We ran r2SCAN on In3GaBNP4 (space group Cm) and found that its ΔH$_{mix}$ relative to Ga$_{4}$BNP$_{4}$ (Cm) and In$_{4}$BNP$_{4}$ (Cm) is 9.130 meV/atom.